Computed values

Compound  Symmetry  Case  Method  Result
Mo2S3Se  C2/m  +0.8% biaxial strain in the (100) plane  PET-MAD-S 1.6+D3(BJ) (machine-learned potential)  energy relative to the unstrained cell 1.751 meV/atom; mean in-plane stress, positive in tension 1.895 GPa
Pd1 Pt1 Se4  P2$_1$/c  +2% [001] uniaxial strain, lateral dimensions fixed  rev-vdW-DF2  energy relative to the unstrained cell 4.797 meV/atom; uniaxial stress, positive in tension 3.458 GPa